When the reaction O-[C8H11O2Si]* + HfCl4 → O-HfCl3* + [C8H11O2Si]Cl at a full inhibitor layer of trimethoxy(phenyl)silane (bound by SiPh(OMe)3 + H* → SiC8H11O2* + CH4O; 2.1 per nm²), less one molecule per cell, on a-SiO2 with a surface OH coverage of 4.1 per nm² (1.45 nm² cell, gas at 10 Pa) is calculated with transition-state theory on r2SCAN+rVV10 (remark: not checked against measurements; one patch of a glass that a learned potential made; the reference layer relaxed to a lower form; the slab has a lower form; with estimated vibrations), the log10 of the prefactor of the reaction from the adsorbed state in s⁻¹ (250 °C) is 13.1 and the log10 of the rate constant of the reaction from the adsorbed state in s⁻¹ (250 °C) is -9.8. We ran r2SCAN on an O atom (bonded to 3 In and 1 Zn; 3.29 Å from the defect) at interstitial H (charge +1; as a hydroxyl; nearest metals Zn at 2.4 Å, In at 2.7 Å, In at 2.7 Å, In at 2.7 Å and Ga at 3.4 Å) in amorphous mixed oxide of indium, gallium and zinc in the atomic proportions 3:1:2 (remark: such values missed their lab check; a learned potential made the glass) and found that its quadrupole coupling C_Q of ¹⁷O is 3.55 MHz and its field-gradient asymmetry η is 0.42. We ran RPBE-D3//r2SCAN+rVV10 on AlMe2Cl adsorbed on chlorinated α-Al2O3(0001), with 5.1 terminal Cl and 5.1 bridging OH per nm² (coverage 0.73 per nm², intact) (remark: not checked against measurements; counts from the monomer, though the vapour can be largely dimers) and found that its adsorption energy (negative if bound) is -0.56 eV. We ran optB88-vdW//rev-vdW-DF2 on AlCpCl2 adsorbed on Al/Ni-terminated NiAl(110) (remark: the same calculation in rev-vdW-DF2 missed its lab check) and found that its adsorption energy (negative if bound) is -1.77 eV and its formation energy (against Al(s), CH4(g), HCl(g) and H2(g)) is 1.65 eV. We ran transition-state theory on r2SCAN+rVV10 on the reaction [C6H15O3Si]* + Ru(PhEt)(Et-chd) → [C6H15O3Si]Ru(PhEt)* + Et-chd (Ru(PhEt)(Et-chd) = (1-ethyl-1,4-cyclohexadiene)(ethylbenzene)ruthenium) at a full inhibitor layer of trimethoxy(propyl)silane (bound by Si(nPr)(OMe)3 → SiC6H15O3* + ½ H2; 1.9 per nm²), less one molecule per cell, on clean (0001) surface of ruthenium (1.57 nm² cell, gas at 10 Pa) (remark: not checked against measurements; from a constrained structure, not a true saddle; the constraint may raise the top; with estimated vibrations) and found that its log10 of the net rate per site in s⁻¹, ignoring competing reactions (150 °C) is -34.0, its log10 of the net rate per site in s⁻¹, ignoring competing reactions (250 °C) is -25.0 and its log10 of the net rate per site in s⁻¹, ignoring competing reactions (350 °C) is -19.1. When Rh2Al5 intermetallic in P6_3/mmc, No. 194 is calculated with rev-vdW-DF2, the shortest Al-Al distance is 2.685 Å, the shortest Al-Rh distance is 2.451 Å and the shortest Rh-Rh distance is 3.090 Å. We ran HSE06 on hydrogen interstitial in a-InGaZnO4 (168-atom sample no. 6, Fermi level at the conduction band minimum, against ½H2) (remark: a learned potential made the glass; the activation energy is too high, to judge by measurements) and found that its lowest formation energy plus long-range migration barrier (charge +1) is 0.37 eV. When an O atom (bonded to 3 In; to 4 In without the defect; 1.77 Å from the defect) at interstitial H (charge +1; as a hydroxyl; nearest metals In at 2.4 Å, In at 2.7 Å, In at 2.8 Å, In at 2.9 Å and In at 3.3 Å) in amorphous In-Zn-O with In:Zn = 2:1 is calculated with r2SCAN (remark: such values missed their lab check; a learned potential made the glass), the quadrupole coupling C_Q of ¹⁷O is 2.94 MHz and the field-gradient asymmetry η is 0.80. We ran r2SCAN+rVV10 on zinc blende AlN with Sr on 4.17% of the cation sites and Sn on 4.17% of the cation sites (stress-free, one quasi-random Al44Sr2Sn2N48 cell) (remark: not checked against measurements) and found that its energy relative to the wurtzite phase is 62.5 meV per formula unit. We ran r2SCAN+rVV10//rev-vdW-DF2 on the reaction Mo(CH2CHCHCH2)3(g) + 3 CH3CH(CH3)OH(g) → Mo(s) + 3 CH3C(CH3)O(g) + 6 C2H4(g) (remark: this method missed its lab check, putting depositions too far uphill) and found that its electronic reaction energy is 2.79 eV, its reaction free energy with each gas at 1 bar (200 °C) is -2.05 eV, its reaction free energy with each gas at 1 bar (300 °C) is -2.95 eV and its reaction free energy with each gas at 1 bar (400 °C) is -3.85 eV. When tBuCOOH adsorbed on bare monoclinic WO3(001) (coverage 0.92 per nm², intact) is calculated with HSE06-D3//r2SCAN+rVV10, the adsorption energy (negative if bound) is -1.34 eV. We ran B3LYP-D4/C-PCM on the aqueous cleavage of the Ge-Si bond of Ge(SiH3)(OH)2-SiH3 (a cluster model of SiGe) by OH⁻ (3 further explicit waters, etchant at 1 mol/L, associative path) (remark: this method missed its lab check; ωB97M-V's barriers for Ge and SiGe are far above those from measured etch rates) and found that its Gibbs energy rise at 25 °C (between the two points that set ωB97M-V's barrier) is 84.2 kJ/mol. We ran PBE0-D3(BJ)//ωB97X-D3(BJ) on the gas-phase dissociative electron attachment e⁻ + MoCpH2 → MoCpH⁻ + H (remark: not checked against measurements) and found that its thermochemical threshold energy at 0 K is 1.84 eV. We ran rev-vdW-DF2 on HI(ads) + O(ads) → OH(ads) + I(ads) on Si-terminated tetragonal WSi2(112) (remark: not checked against measurements; the surface itself rearranges) and found that its reaction energy (each species adsorbed separately) is -1.73 eV. We ran PBE0-D3(BJ)//ωB97X-D3(BJ) on ion-pair production in the gas phase (e + TiOI2 → TiOI⁺ + I⁻ + e) (remark: not checked against measurements) and found that its thermochemical threshold energy at 0 K is 7.97 eV. When the O atom (of those within 4 Å) whose 1s level changes most at an O vacancy holding two H (charge 0) in amorphous In-Ga-Zn oxide (In:Ga:Zn = 1:1:2) is calculated with LAK ΔSCF on r2SCAN geometries (remark: not checked against measurements; a learned potential made the glass; some sites include a lasting rearrangement of the glass), the core-level O 1s binding-energy shift (relative to its element's mean in the defect-free film, mean over 5 sites) is -0.10 eV, the core-level O 1s binding-energy shift (relative to its element's mean in the defect-free film, lowest of 5 sites) is -0.82 eV, the core-level O 1s binding-energy shift (relative to its element's mean in the defect-free film, highest of 5 sites) is 0.34 eV and the scatter (1σ) of the core-level O 1s binding-energy shift (over 5 sites) is 0.50 eV.